DD-RSH-CAM run on ordered Mg₀.₁₂₅Zn₀.₈₇₅Se in F4̄3m, Pdᵢ defect, ordered alloy (remark: a lower state may be missing; a further charge may be stable; a charge may not be stable; this method missed its lab check) finished: most positive stable charge state = 2 e
r2SCAN+rVV10 run on ordered Mg₀.₇₅Cd₀.₂₅Te in P4̄3m, vanadium substituting for Cd, ordered alloy finished: number of unpaired spins in charge state +1 = 2, number of unpaired spins in charge state 0 = 3, μ_V in the PAW sphere at defect charge state q = +1 = 2.02 μB, μ_V in the PAW sphere at defect charge state q = 0 = 2.58 μB
rev-vdW-DF2 run on (101) surface of α-cristobalite SiO₂ with 4.9 Q³ silanols/nm², band of the O-H stretch of hydrogen-bonded OH bonded to Hf and Si (one mode per cell) at the reacting site before the step O-HfCl3* + H2 → O-HfHCl2* + HCl (earlier: HfCl4 binds at O-H and loses Cl as HCl), 1.6 nm² surface cell finished: average length of the stretching bonds = 0.990 Å
HISS run on a Ge dangling bond (backed by two Ge and one O) near the interface of GeO2 on Ge(001), 0.9 Å into the Ge from interface 1, total charge 0, reaction: Ge-H + HCl → Ge-Cl + H2 (remark: one path at one site in one model; not checked against measurements) finished: reaction energy referenced to isolated reactants, with the products fully separated = 0.31 eV
optB88-vdW//rev-vdW-DF2 run on rearrangement of adsorbed Ta(NH₃)F₅ to adsorbed Ta(NH₂)(HF)F₄ on the N-terminated (101̄1) surface of ε-TaN (remark: this method puts whole depositions too far uphill) finished: reaction energy E_rxn, non-interacting separate adsorbates = 0.99 eV
ωB97X-D3(BJ) run on product adduct of the vapor-phase abstraction step MoCl₅ + GeH₃ → MoCl₄ + GeH₃Cl, S = 1 finished: Mo-Cl internuclear distance for the bond broken in going from reactants to products = 2.66 Å, Mo-Cl Mayer bond order (bond broken by the reaction) = 0.38, germanium–chlorine distance for the bond that the reaction forms = 2.20 Å, Ge–Cl Mayer BO (bond made in the reaction) = 0.82
ωB97M-V/C-PCM//B3LYP-D4 run on Hf–O bond cleavage of the Hf(OH)₃–OAl(OH)₂(H₂O) cluster (a doped/mixed HfO₂ model) by H₂O₂ in water, O–O bond retained, 3 added explicit waters, c(etchant) = 1 mol/L, via initial addition of the new group to the metal (remark: this method missed its lab check; includes the metal's uptake of water; the metal may hold too few waters; forms with a further bridge, which can be much lower, were left out) finished: free energy of the Hf–O bond-forming transition state TS1 relative to the isolated reactants at 25 °C = -74.6 kJ mol⁻¹, Gibbs free energy change at 25 °C from the separated reactants to the third transition state (3 H transfers) = -72.7 kJ mol⁻¹
rev-vdW-DF2 run on Ir(100) with adsorbed SiH₂ finished: sum of net atomic Bader charges over the adsorbate = 0.74 e, work function change upon adsorption at one adsorbate per 1.19 nm² = -0.15 eV, top harmonic vibrational frequency of the adsorbed species = 2120 1/cm
r2SCAN on r2SCAN+rVV10 geometries run on monoclinic HfO₂ (1̄11) surface after fluorination (18.3 × 10¹⁴ F atoms/cm²), O atom (bonded to C, and to Hf of the surface) of intact adsorbed dicobalt hexacarbonyl tert-butylacetylene, areal coverage of 0.76 per square nanometer (remark: the surface is metastable, as it has a lower form; a bond of the surface opens) finished: Bader effective charge of oxygen in the ground state = -1.24 e
ωB97X-D3(BJ) run on gas-phase ligand exchange between SiH₂I₂ and TiCl₄ to form SiHClI₂ and TiHCl₃ finished: transition-state entropy at 298 K and 1 bar relative to the separated reactants, singlet path = -167.4 J/(mol K), ZPVE correction to ΔH‡ (singlet path, separated-reactant reference) = 4.0 kJ mol⁻¹
GGA-PBEsol run on diffusion of the pair of substitutional Si and a vacancy on Ni sites along the Σ5 (310)[001] symmetric tilt grain boundary in CsCl-type NiAl (remark: not checked against measurements; the defect's lowest form includes an antisite, and might come apart) finished: ΔE_seg (reference: same defect in bulk NiAl, negative = segregation favored) = -1.57 eV
HSE run on 2H-WSe2 in P63/mmc, P on Se's site next to a vacancy of Se, 2H polytype, at the measured lattice, charge -1, C1 symmetry, local vibrational mode: the 2nd highest of 3 finished: harmonic vibrational frequency = 351 1/cm
optB88-vdW//rev-vdW-DF2 run on SiHCl₃* dissociation to SiHCl₂* + Cl* on the (112) face of Si-terminated tetragonal WSi₂ carrying 9.6 CO per nm², supercell area of 1.24 nm² (remark: the same calculation in rev-vdW-DF2 missed its lab check on clean surfaces' barriers; the layer has a lower arrangement that the search missed; the surface itself rearranges; counts from the reactant's rearranged layer; the top may be too high, as its layer is in a higher form than the reactant's; the search may have missed a lower arrangement of the layer; may include a further rebuilding of the surface; the layer is metastable; it binds differently on the clean surface) finished: change in transition-state energy from the clean surface, with both energies relative to the gas = 0.42 eV
optB86b-vdW on r2SCAN geometries run on V2AlC in P63/mmc, interstitial Mn finished: atomic magnetic moment of manganese = 0.92 μB
r²SCAN run on an N vacancy with added 2 H near the interface of Si3N4 on the polar faces of GaN, 1.4 Å into the amorphous Si3N4 from interface 2, the N face, (000-1), of GaN against Si3N4 (remark: one site in one model; the passivant doesn't stay bonded at the defect; the same calculation in HSE06 missed its lab check) finished: energy of the +3/+1 transition level relative to the valence-band edge of GaN = 1.06 eV
binary-encounter-Bethe (BEB) theory on Hartree-Fock orbitals with an ωB97M-V threshold run on gaseous TaF4(NiPr2), name: (diisopropylamido)tetrafluorotantalum (remark: not checked against measurements) finished: Maxwell-averaged electron ionisation rate coefficient ⟨σv⟩ at T_e = 2 eV = 2.1e-16 m³/s, Maxwell-averaged electron ionisation rate coefficient ⟨σv⟩ at T_e = 3 eV = 2.1e-15 m³/s, Maxwell-averaged electron ionisation rate coefficient ⟨σv⟩ at T_e = 5 eV = 1.8e-14 m³/s, Maxwell-averaged electron ionisation rate coefficient ⟨σv⟩ at T_e = 10 eV = 1.2e-13 m³/s
HSE run on an In vacancy near the interface of Al2O3 on In0.5Ga0.5As(110), 2.6 Å into the In0.5Ga0.5As from interface 2, the lower (110) face of In0.5Ga0.5As against Al2O3, at a site bonded to 4 As (remark: one site in one model; one charge is only metastable; the defect moves or rebonds away from this site; includes a wider rearrangement of the stack; not converged with the cell's size; an unsure charge correction; this method missed its lab check; includes rebonding) finished: mass-weighted structural difference between the equilibrium geometries in charge states +1 and -1 = 37.4 amu^½ Å
DD-r2SCAN run on hafnium silicate (HfSiO₄) in I4₁/amd, Sn_Hf defect, net spin moment: 0 μB for charge 0, 1 μB for charge -1 (remark: one charge is never the lowest (negative U)) finished: acceptor ionization energy (-/0) = 6.08 eV, (-/0) defect level below the bottom of the conduction band = 2.50 eV
r²SCAN run on amorphous Ga₂O₃, O atom (neighbours Ga at 1.86 Å (which has 5 O), Ga at 1.86 Å (4 O), Ga at 1.89 Å (5 O)), pristine structure from quench run 8 (remark: not checked against measurements; a learned potential made the glass) finished: initial-state O 1s core-level binding energy shift relative to the O average in the defect-free film = -0.28 eV
r²SCAN run on In-Ga-Zn oxide (amorphous, 10:1:1 metal atomic ratio), Ga atom (bonded to 5 O; 2.85 Å from the defect) at an O vacancy holding two H (charge +2; as one H on metal and a hydroxyl; the missing O was bonded to 2 Ga and 1 Zn; nearest metals Ga at 1.8 Å, Zn at 1.9 Å, Ga at 2.8 Å, Ga at 3.2 Å and In at 3.5 Å) (remark: such values missed their lab check; a learned potential made the glass) finished: ⁷¹Ga C_Q = 23.6 MHz, η (EFG) = 0.16
ωB97M-V//r2SCAN+rVV10 run on (0001) surface of GaN with an Cl : top-Ga ratio of 3 : 4, etch step *GaCl2 + *N + HF(g) + HF(g) → *GaCl2-F + *N-H + HF(g), where F is shared with Ga and Ga (HF splitting its H-F bond over GaCl2 and N, with a second HF as the proton's relay), 1.05 nm² supercell (remark: not checked against measurements; other bonds change too; the polar slab has an unscreened field; the product isn't quite the equation's) finished: reaction energy from the separated reactants to the separated products = 0.70 eV, reaction energy from the separated reactants to the adsorbed products, before desorption = 0.64 eV
GGA-PBEsol run on Mn_4/Si(100)-p(2×2), clean, asymmetric dimers, lowest-energy structure found, unreacted with the surface (remark: the same calculation in r2SCAN+rVV10 missed its lab check; includes a change of depth between the clusters; its magnetic state differs between methods; the flat form isn't level) finished: E_frag (2 + 2 atoms, fragments adsorbed) = 0.90 eV
r2SCAN+rVV10 run on WCl₅ on the hydroxylated (111) surface of cubic bixbyite Y₂O₃, 3.1 bridging OH nm⁻², molecular adsorbate, areal density 0.52 nm⁻² (remark: at best metastable, as a reacted form is lower in r2SCAN+rVV10; a bond of the surface opens) finished: substrate deformation energy E_def,sub = 2.41 eV, adsorbate distortion energy = 1.88 eV, interaction energy of the deformed adsorbate and surface = -8.42 eV, ΔE_c,nl on adsorption (nonlocal dispersion term) = -0.55 eV, change in zero-point energy upon adsorption = 0.03 eV, top harmonic vibrational wavenumber of the adsorbate = 370 1/cm
r2SCAN+rVV10 on rescaled r2SCAN geometries run on vanadium (V) in Im3̄m, B at a vacancy trap site (remark: not checked against measurements; run without spin, though r2SCAN would give the crystal moments) finished: log10 of the vacancy concentration per host atom required to trap 50% of the B at 100 °C = -33.9, log10 of the vacancy concentration per host atom required to trap 50% of the B at 400 °C = -19.0, log10 of the vacancy concentration per host atom required to trap 50% of the B at 800 °C = -12.1
HSE run on zirconium silicate (ZrSiO₄) in I4₁/amd, Y_Zr defect, net spin moment: 2 μB for charge +1, 1 μB for charge 0 finished: generalised configuration coordinate offset ΔQ between the +1 and 0 charge states = 2.22 amu^½ Å, largest atomic displacement between the +1 and 0 charge states = 0.21 Å
RPBE on r2SCAN+rVV10 geometries run on a shorted capacitor of tetragonal (P4mm) PbZr0.5Ti0.5O3 (001) between Ru(0001) electrodes, 11 cation planes thick, ending in (Zr,Ti)O2, ordered alloy, hcp Ru strained to fit the film, abrupt single-domain model (remark: the same calculation in HSE06 missed its lab check) finished: φ_Bn at the interface where P points from the electrode into the film = 0.78 eV, electron injection barrier at the electrode to which the polarization points = 0.51 eV, φ_Bp at the interface where P points from the electrode into the film = 1.72 eV, Schottky barrier for holes Φ_Bp (P toward the contact) = 1.99 eV
PBEsol ΔSCF on r2SCAN+rVV10 geometries run on Ge(100)-2×1 surface saturated with H–Ge–Ge–OH dimers, all oriented the same way within a row, Si atom (in C4H12NSi; bonded to 2 H and N, and to O of the surface) of the adsorbed product of the step O-H* + SiH2(NEt2)2 → O-SiH2(NEt2)* + HNEt2, areal coverage of 0.78 per square nanometer (remark: not checked against measurements; the product may have lower forms) finished: core-electron binding-energy shift, Si 2p3/2, relative to Si bonded to 2 H and 2 N in SiH2(NEt2)2 gas = -0.30 eV
a mean-field microkinetic model on r2SCAN+rVV10//rev-vdW-DF2 (worse than guessing on published processes) run on thermal ALD of RhAl on Al/Rh-terminated RhAl(110) from Rh(Me-amd)(CO)2, then Al(CH3CH(CH2)CH3)3, doses: 10 Pa for 2 s then 100 Pa for 10 s, with 5 s purges, Me-amd: N,N'-dimethylacetamidinate (remark: this model missed its lab check; growth from the precursor alone may be false; the precursor already loosens a ligand as it lands; the model has no sink for the precursor's carbon, so any that stays limits growth; unlimited, CVD-like growth from an endless supply of gas, off the film's composition, with solid Al2O3 favoured) finished: net growth per cycle (GPC) of Al at 100 °C = 0.00 atoms/nm², net growth per cycle (GPC) of Rh at 100 °C = 0.84 atoms/nm², net growth per cycle (GPC) of Al at 200 °C = 0.00 atoms/nm², net growth per cycle (GPC) of Rh at 200 °C = 360 atoms/nm²
HSE06 on r2SCAN geometries run on a-GaZnO (Ga:Zn = 1:1), O atom (bonded to 1 Ga and 2 Zn; 3.23 Å from the defect) at an O vacancy (charge 0; the missing O was bonded to 1 Ga and 2 Zn; nearest metals Ga at 1.5 Å, Zn at 1.6 Å, Zn at 1.8 Å, Zn at 2.9 Å and Zn at 3.8 Å) (remark: such values missed their lab check; a learned potential made the glass) finished: ¹⁷O NMR quadrupolar coupling parameter C_Q = 4.04 MHz
HSE run on wurtzite zinc oxide in P6₃mc, Pb_Zn defect, charge-state-specific ground-state geometry (remark: not checked against measurements) finished: lowest principal value of the defect elastic dipole, q = +1, Fermi energy at the valence-band maximum (expansion positive) = 11.7 eV, middle eigenvalue of the elastic dipole tensor, charge state +1, E_F at the valence band maximum (positive for lattice expansion) = 13.0 eV, P_max(q = +1, E_F = E_VBM), largest eigenvalue of the elastic dipole tensor (positive = expansion) = 13.0 eV
ωB97M-V/SMD//B3LYP-D4 run on Si-O bond-breaking step in wet etching of SiO₂ (modeled by the Si(OH)₂F-OSi(OH)₃ cluster) by liquid water, associative reaction in pure water with 2 more waters included explicitly (remark: this method missed its lab check; in ωB97M-V/SMD it lies below a neighboring minimum, so is no barrier from that side) finished: ΔG(separated reactants → TS2) at 25 °C (H transfer) = 50.9 kJ mol⁻¹, Gibbs energy ΔG of transition state 3 (hydrogen transfer step) with respect to infinitely separated reactants at 25 °C = 54.9 kJ mol⁻¹
rev-vdW-DF2 run on SiH₃CH₃ adsorbate on a tetragonal MoSi₂(112) slab with Si termination and a pre-existing Cl adlayer of 8.1 atoms nm⁻², supercell area of 1.24 nm² (remark: this method missed its lab check on clean surfaces; the surface itself rearranges; the layer has a lower arrangement that the search missed; may include a further rebuilding of the surface) finished: adsorption energy E_ads (negative = bound) = -0.33 eV, coverage-induced change in adsorption energy from the clean surface (positive if weaker) = -0.01 eV